The band of the antisymmetric C-H stretch of CH3 bonded to O (2 modes per cell) at the reacting site after the step O-HfCl3* + MeOH → O-HfCl2(OMe)* + HCl (earlier: HfCl4 binds at O-H and loses Cl as HCl) on α-cristobalite SiO2(101) with 4.9 single silanols per nm² (1.6 nm² cell) was studied in rev-vdW-DF2 (remark: not checked against measurements; the product may have lower forms), where its out-of-plane IR intensity per cell equals 8.0 km/mol.